First-principles data

1. Zn2GeSe4 (space group I-42m, No. 121): r2SCAN maximum electromechanical coupling coefficient k_t² 0.051 %, d33,max 1.0 pC/N, highest longitudinal piezoelectric stress constant 0.06 C/m2, largest transverse piezoelectric stress coefficient e31,f of a film clamped in plane 0.10 C/m2, maximum longitudinal piezoelectric voltage coefficient 12.3 mV m/N, maximum piezoelectric energy-harvesting FOM (e31,f)²/(ε_0ε_r) 0.1 GPa
2. Sr2Rh2Al (space group C2/c, No. 15): r2SCAN formation energy from the elements -0.54 eV per atom
3. MgAlH5 (space group C2221): Boltzmann equation in r2SCAN+rVV10 Wigner coherence term as a fraction of the total lattice thermal conductivity at 300 K (r2SCAN, Boltzmann transport) 1.11 %, ratio of largest to smallest principal lattice thermal conductivity at 300 K from the phonon Boltzmann equation at the r²SCAN level 1.55, lattice thermal conductivity along the least conductive direction at 300 K (BTE, r2SCAN) 14.30 W m-1 K-1, mean phonon Γ/ω at 300 K (r2SCAN BTE) 1.09 %, average lattice thermal conductivity at 300 K (r2SCAN+rVV10) 17.06 W m-1 K-1
4. Y4NiS3 (space group P2/c, No. 13): r2SCAN mean atomic volume 21.6 Å^3/atom
5. RbAg2PO4 (space group I-42m, No. 121): r2SCAN mean atomic volume 14.9 Å^3/atom
6. Nb3As (space group P42/n, No. 86), (110) face: r2SCAN E_vac − EF 3.42 eV
7. RhCu4 (space group I4/m, No. 87): r2SCAN G 57 GPa, Young's modulus (Y) 154 GPa
8. Ca2InTaO6 (space group R3, No. 146): r2SCAN formation energy from the elements -2.96 eV per atom
9. V4SiN3 (space group P63/mmc, No. 194): PBEsol crystal density 5.84 g/cm^3, formation energy ΔEcp relative to the most competing phases 164 meV per atom, density of states at the Fermi level 0.67 per eV per atom
10. DyRu2Si2 (space group I4/mmm), (001) surface: r2SCAN surface energy γ 1.63 J/m2
11. Cs3AuGe4 (space group Pmmn, No. 59), temperature: 300: HSE06 lattice thermal cond. κ_latt ∥ c (T = 300 K, HSE06, Boltzmann eq.) 0.53 W m-1 K-1
12. CaCu3Ga2 (space group P6/mmm, No. 191): r2SCAN crystal density 6.44 g/cm^3, formation energy ΔEcp relative to the most competing phases 16 meV per atom, cohesive energy per atom 3.52 eV per atom, density of states at the Fermi level 0.36 per eV per atom
13. Na2CdTeS (space group Ima2): HSE06 calculated minimum vertical gap between the valence and conduction bands 2.41 eV
14. Cu2ZnGeSe2S2 (space group Pmn21): HSE06+D3 magnetic moment per atom 0.00 Bohr magnetons per atom
15. CuGa2AsSe2 (space group I-4m2), temperature: 300, mass of: Se, mass: 127.6: Boltzmann equation in r2SCAN, with Se's mass set to 127.6 r2SCAN Boltzmann-transport lattice thermal conductivity κ_lat at 300 K, averaged over x, y and z, with the mass of one element artificially changed 9.67 W m-1 K-1, lattice thermal conductivity along the most conductive direction at 300 K (BTE, r2SCAN, atomic mass of one element changed) 11.26 W m-1 K-1, lattice thermal conductivity along the least conductive direction at 300 K (BTE, r2SCAN, one element's atomic mass modified) 6.49 W m-1 K-1, ratio of maximum to minimum directional lattice thermal conductivity at 300 K from the Boltzmann transport equation with r2SCAN and an altered atomic mass for one element 1.74, direction-averaged κL at 300 K without isotope scattering (r2SCAN phonon BTE, modified atomic mass for one element) 9.92 W m-1 K-1, r²SCAN BTE mode-averaged phonon linewidth normalized by frequency at 300 K with mass substitution on one element 1.09 %
16. sulvanite-type Cu3TaSe4: HSEsol static dielectric constant 6.2
17. Nd4ZnTe3 (space group Pm-3m, No. 221): r2SCAN+rVV10 bandwidth of hyperbolic dispersion 0.00 eV, C* (CIE L*C*h) 3, lightness in CIE L*a*b* colour space 60, a* 2, b* value 1.7, minimum ħω_p over polarizations 2.61 eV
18. Hf5O2 (space group C2/c, No. 15): PBEsol phonon-limited resistivity along the most conductive direction at 300 K 47.68 μΩ-cm, ratio of the largest to the smallest principal resistivity 2.04, resistivity due to phonon scattering at 77 K, calculated with Ziman's formula 11.44 μΩ-cm, temperature coefficient of resistivity (TCR) due to electron-phonon scattering at 300 K 0.370 % per K, Drude scattering time τ at 300 K 19.2 fs, ħω_p (PBEsol) 1.91 eV
19. Zn2Sn2SbAs3 (space group C2, No. 5): HSE06 calculated minimum vertical gap between the valence and conduction bands 0.51 eV
20. Ti3BiTe (space group P21/m, No. 11): r2SCAN, with independent particles imaginary refractive index k of the film at 365 nm 2.14, 365 nm refractive index (RI) of the film 2.60
21. Na2ZrS3 (space group C2/m, No. 12): r2SCAN+rVV10 bulk modulus K 50 GPa
22. Sc2Co3Al (space group R-3m, No. 166): r2SCAN crystal density 5.55 g/cm^3, formation energy ΔEcp relative to the most competing phases 13 meV per atom, cohesive energy per atom 4.67 eV per atom, density of states at the Fermi level 0.59 per eV per atom
23. Li2CdGeS4 (space group Pmn21, No. 31): r2SCAN+rVV10 crystal density 3.24 g/cm^3, formation energy ΔEcp relative to the most competing phases -11 meV per atom, cohesive energy per atom 3.61 eV per atom
24. C49 HfGe2: anisotropic Eliashberg theory in r2SCAN superconducting transition temperature from anisotropic Eliashberg theory with the r2SCAN functional 0.0 K; vs lab value: superconducting temperature 2.2 K